Simulation summary

* CaGeO2(OH)2 (Cc, #9): r2SCAN + SOC valence-band spin splitting 3 meV, conduction-electron spin splitting 0.00 meV